r²SCAN+rVV10 run on C₂₈H₂₈CuN₂O₈ (P-1, no. 2) finished: nearest neighbours (H–O) = 0.99 Å, nearest neighbours (H–C) = 1.08 Å, nearest neighbours (C–O) = 1.27 Å, nearest neighbours (N–C) = 1.34 Å, nearest neighbours (C–C) = 1.38 Å, nearest neighbours (Cu–O) = 1.96 Å
r2SCAN meta-GGA run on Co₃Ga (Fm-3m, no. 225) finished: nearest neighbours (Co–Co) = 2.46 Å, nearest neighbours (Co–Ga) = 2.46 Å